Calculated properties

Task: estimate the r²SCAN result for ThCr2Si2-type Ru2BaAs2.
Answer: magnetization M 0.00 μ_B/atom